{"formula": "BaSrSc2F10", "sg": "C2, no. 5", "xc": "HSE06", "mean distance between the scandium site and the 6 closest atoms [angstrom]": 2.034}
{"formula": "Na2YScTe4", "sg": "P2/m, no. 10", "xc": "PBEsol", "mean distance between the scandium site and the 6 closest atoms [angstrom]": 2.943}